With optPBE-vdW, we obtain for tetragonal Ba-Mg-Ga-Al compound BaMgGa2Al (space group I-4m2, no. 119) a DOS within ~0.2 eV of EF of 0.374 states/eV per atom.
With r2SCAN, we obtain for orthorhombic Mo-Cu-Pt compound Mo4Cu3Pt (space group Cmm2, no. 35) a DOS within ~0.2 eV of EF of 0.614 states/eV per atom.
Calculations on hexagonal V-Cu-Ir compound V2Cu3Ir3 (space group P-6m2, no. 187) with LDA yield a DOS within ~0.2 eV of EF of 0.697 states/eV per atom.
With PBEsol, we obtain for Nb8In (space group Fmmm) a DOS within ~0.2 eV of EF of 0.975 states/eV per atom, a G_VRH of 54.29 GPa, a Young's modulus (Voigt–Reuss–Hill average) of 147.6 GPa, a Poisson's ratio (Hill) of 0.359, an aggregate compressional wave velocity VP of 5.283 km/s and a polycrystalline shear wave velocity of 2.476 km/s.
With MS1, we obtain for ZrInGa2 (space group I-4m2) (on the lattice of ZrInAl2) a DOS within ~0.2 eV of EF of 0.298 states/eV per atom and an avg. Fermi velocity vF of 7.252 10⁵ m/s.
Calculations on tetragonal zirconium nickel silicide (ZrNi2Si2) (space group I4/mmm, no. 139) (+2.4% biaxial strain in the (001) plane) with r2SCAN+SOC yield a DOS within ~0.2 eV of EF of 0.499 states/eV per atom, an E_strained − E_unstrained of 11.55 meV atom⁻¹ and an average in-plane stress (tensile positive) of 5.202 GPa.
Calculations on L21 TaCo2Ga (-3.6% biaxial strain in the (001) plane) with PBEsol+SOC yield a DOS within ~0.2 eV of EF of 0.730 states/eV per atom, a maximum spin magnetic moment on a single atom of 0.635 Bohr magnetons and a largest orbital moment magnitude on any atom of 0.034 Bohr magnetons.
With LDA (VWN), we obtain for LiNi2Sb (space group Fm-3m) a DOS within ~0.2 eV of EF of 0.556 states/eV per atom and an avg. Fermi velocity vF of 5.641 10⁵ m/s.
Calculations on rhombohedral Ru-Pt-Al compound RuPt2Al4 (space group R-3m, no. 166) (-1% uniaxial strain along [0001]) with r2SCAN+SOC yield a DOS within ~0.2 eV of EF of 0.264 states/eV per atom.
With r2SCAN, we obtain for rhombohedral lutetium tin selenide (Lu2SnSe) (space group R-3m, no. 166) (on the lattice of La2SnSe) a DOS within ~0.2 eV of EF of 0.082 states/eV per atom.
With r2SCAN, we obtain for Ba (space group Im-3m) (-1.5% biaxial strain in the (001) plane) a DOS within ~0.2 eV of EF of 1.252 states/eV per atom, an avg. Fermi velocity vF of 3.932 10⁵ m/s, an orientationally averaged unscreened plasma frequency of 2.944 eV, a Drude plasma frequency for light polarized in the basal plane of 2.919 eV, a Drude plasma frequency for light polarized along c of 2.993 eV and a ρ × λ (directional average) of 24.89 10⁻¹⁶ Ω m².
Calculations on Ba2TiTaO6 (space group Fm-3m) with PBEsol yield a DOS within ~0.2 eV of EF of 0.214 states/eV per atom, a G_VRH of 106.6 GPa, a Young's modulus (Voigt–Reuss–Hill average) of 267.4 GPa, an elastic constant C11 of 334.1 GPa, an elastic constant C12 of 104.8 GPa and an elastic constant C44 of 101.5 GPa.